## monoclinic In2 O7 Si2 (C2/m), substitutional Ge on the In site, 1 in 6
r2SCAN+rVV10 results
total spin magnetic moment of the cell: 1 Bohr magnetons
largest local spin magnetic moment μ_spin: 0.267 Bohr magnetons

## monoclinic Bi2 Mg1 O4 (C2/m)
r²SCAN results
formation energy per atom: -1.72 eV/atom

## rhombohedral Co1 Cs2 F6 Na1 (R-3m), substitutional Ca on the Na site, 1 in 4
r²SCAN results
remark: doubtful: the run may have ended in a false, metastable or unconverged electronic or spin state
calculated widest DOS gap near the Fermi level E_F: 1.883 eV
calculated HOMO-LUMO energy gap ΔE_HL: 0.000 eV

## La8PdSn2 (C2/m), (001) surface, 19.3 Å film
GGA-PBEsol results
density of states within about 0.2 eV of the Fermi energy: 1.109 states/eV per atom

## triclinic Pb7 S2 Se2 Te3 (P-1)
MACE-MPA-0 (machine-learned potential) results
formation energy per atom: -0.49 eV/atom

## Ba2TiFeO6 (Fm-3m), neutral Ti vacancy, 40-atom cell, from the pure elements
SOGGA results
remark: doubtful: it includes the strain energy of another functional's geometry
E_f: 9.58 eV

## trigonal As2 In6 P1 Sb3 (P3m1), substitutional S on the P site, 1 in 4
MS0 results
remark: doubtful: it includes the strain energy of another functional's geometry
ΔE_sub: -0.21 eV

## monoclinic Cr3 V8 W1 (C2/m)
HSE results
average volume per atom: 12.8 Å3/atom

## S2 Se2 Sn1 Te2 W2, two-dimensional structure
r2SCAN+rVV10 results
calculated bandgap energy: 0.00 eV

## rhombohedral C3 N2 Zr5 (R-3m), neutral N vacancy, 40-atom cell, from the pure elements
r2SCAN+SOC results
remark: doubtful: it includes the strain energy of another functional's geometry
E_f: 3.48 eV

## Au5Sn (R32), Nb substituting for Au (next to 10 Au and 2 Sn), 1 in 20
r²SCAN results
ΔE_sub: 0.20 eV

## gamma-Nb5Si3, substitutional Ge on the Si site, 1 in 12
SG4 results
remark: doubtful: the cells may differ in a second way, such as a distortion that only some of them made, so their differences needn't come from the stated change
density of states within about 0.4 eV of the Fermi energy: 0.646 states/eV per atom

## rhombohedral Au1 Mg4 Pd3 (R-3m)
GGA-PBEsol results
B_0: 102 GPa

## orthorhombic Ge1 Si3 (Cmcm), under +2.4% of biaxial strain in the (010) plane
GGA-PBEsol results
calculated HOMO-LUMO energy gap ΔE_HL: 0.103 eV

## hexagonal N4 Nb1 Ta2 V1 (P-6m2), (11-20)-oriented surface, 5.8 Å film
GGA-PBEsol results
total magnetic moment per atom: 0.02 μ_B/atom

## D022 VAl3 (I4/mmm), Mn substituting for Al (site 1 of 2), 6.67% Mn
PBEsol+SOC results
density of states within about 0.4 eV of the Fermi energy: 0.495 states/eV per atom
total spin magnetic moment of the cell: 4.206 Bohr magnetons
largest local spin magnetic moment μ_spin: 3.064 Bohr magnetons
maximum absolute site-resolved orbital moment m_orb: 0.021 Bohr magnetons

## beta-MgMoO4
GGA-PBEsol results
formation energy per atom: -2.38 eV/atom
experiment: formation enthalpy -329.9 kcal/mol (298 K)

## Sc2Se (P-3m1), Te substituting for Se, 1 in 9
GGA-PBEsol results
ΔE_sub: 1.51 eV

## MgFe6P4 (P-6m2)
HSE results
density of states within about 0.4 eV of the Fermi energy: 0.248 states/eV per atom
modulus of rigidity (Hill average): 157.3 GPa
modulus of elasticity (Hill average): 387.3 GPa
C11: 456.8 GPa
C12: 122.1 GPa
C13: 149.1 GPa

## CuSO4 (P21/m), sheet, 3 layers
rev-vdW-DF2 results
remark: not the ground state
electron affinity χ: 7.05 eV

## cubic Mg1 Pd1 Pt1 Zr1 (F-43m), (110)-oriented surface, 13.7 Å film
r2SCAN+D3(BJ)+SOC results
remark: doubtful: it includes the strain energy of another functional's geometry
E_surf: 1.81 J/m²

## orthorhombic Mg3 Sr4 (Cmmm), substitutional Cd on the Mg site, 1 in 12
HSE results
ΔE_sub: -0.31 eV

## monoclinic Au7 Ca3 Pd2 (C2/m), (100)-oriented surface, 4.5 Å film
r2SCAN+SOC results
remark: doubtful: it includes the strain energy of another functional's geometry
E_surf: 0.96 J/m²

## hexagonal Ag1 Al1 O2 (P63/mmc), substitutional Li on the Al site, 1 in 8
SCAN results
calculated widest DOS gap near the Fermi level E_F: 1.647 eV
calculated HOMO-LUMO energy gap ΔE_HL: 0.000 eV
experiment: undoped Ag1 Al1 O2 (β, cristobalite type): band gap 2.83 eV

## monoclinic Bi1 Mo1 Ti4 (C2/m), (110)-oriented surface, 12.9 Å film
v2-sregTM results
electron work function: 3.97 eV

## Sc2Cu3Al (P63/mmc), neutral Al vacancy, 36-atom cell
BEEF-vdW results
remark: doubtful: the average over energy may be far from the value at the Fermi level itself, and can even change the other way
density of states within about 0.4 eV of the Fermi energy: 0.843 states/eV per atom

## CaGeO3 perovskite (Pnma), (001) surface, 10.5 Å film
HISS results
VBM depth below vacuum: 7.95 eV

## triclinic In7 Sc3 (P-1), substitutional Zr on the Sc site (next to 10 In and 2 Sc), 1 in 9
r²SCAN results
cell length a: 4.398 angstrom
b lattice parameter: 6.312 angstrom
cell length c: 8.547 angstrom
mean distance between the dopant and its 12 nearest neighbours: 3.174 angstrom
change in cell volume per atom: -0.304 %

## HfTiCoIn (P4mm)
GGA-PBEsol results
B_0: 126 GPa

## cubic Co7 Ge6 Ti4 (Im-3m)
PBEsol+DMFT results
maximum dynamically screened moment of a d shell in the paramagnetic state: 0.157 Bohr magnetons
largest instantaneous d-shell moment m_inst: 1.611 Bohr magnetons

## triclinic Hf1 S5 Te1 Zr2 (P1)
HSE06+D3 results
mass per unit volume: 4.797 g/cm³
average distance from each atom to its closest neighbor: 2.575 angstrom
cell length a: 6.400 angstrom
b lattice parameter: 6.400 angstrom
cell length c: 7.326 angstrom
average distance from Hf to its 6 nearest neighbors: 2.591 angstrom

## Ti8Si (I4/mmm)
r²SCAN results
average volume per atom: 16.5 Å3/atom